Calculated properties

crystal, space group, functional, result
La₃Ni₄Zn₄, "Immm, orthorhombic", PBE, formation energy -0.36 eV atom⁻¹
Tl₅Cu₃Br₉, "Cm, monoclinic", r2SCAN+rVV10, maximum on-site magnetic moment 0.31 Bohr magnetons; μ_0M 0.00 T; energy gain of the FM state over the most stable alternative spin configuration -8 meV per magnetic atom
Zr₂FeSb₂, "Pmn2₁, orthorhombic", r2SCAN, ρ_calc 7.44 g/cm3; cohesive energy 4.84 eV atom⁻¹; D(E_F) 0.235 per eV per atom
Be2AsO2, P3, r2SCAN+rVV10, cell volume per atom 13.8 A^3/atom